First-principles data

[LDA] FeCo7Pd4 in P3m1, Co-site Zn (Zn(Co)) (site 1 of 7), 3.57% Zn: density of states within about 0.4 eV of the Fermi energy = 1.247 states/eV per atom, near-EF spin polarization = -41.64 %, net magnetic moment of the simulation cell (spin only) = 58.9 μ_B, maximum local spin moment = 2.302 μ_B
[r²SCAN] NiCo4 in I4/mmm: density of states within about 0.4 eV of the Fermi energy = 0.861 states/eV per atom, near-EF spin polarization = -70.77 %, maximum local spin moment = 1.901 μ_B
[PBEsol] Au2AgIn2Sn in P-4m2: density of states within about 0.4 eV of the Fermi energy = 0.352 states/eV per atom
[HSE06] 4H hexagonal silver, Nb on a lattice site (Nb(Ag)) (site 1 of 2), 1 in 36: density of states within about 0.4 eV of the Fermi energy = 0.309 states/eV per atom
[HSE06] Ga2Al4N5As in Cm, neutral Al antisite on the Ga site (Al(Ga)) (next to 4 N), 24-atom cell: density of states within about 0.4 eV of the Fermi energy = 0.019 states/eV per atom
[PBEsol] MgPd7As2Te2 in I4/mmm, neutral As-on-Pd antisite (12-fold site), 24-atom cell: density of states within about 0.4 eV of the Fermi energy = 0.390 states/eV per atom
[LDA] CoNiB in Fdd2: density of states within about 0.4 eV of the Fermi energy = 0.903 states/eV per atom
[r²SCAN] Y2Cu4Al3Ga in Amm2: density of states within about 0.4 eV of the Fermi energy = 0.423 states/eV per atom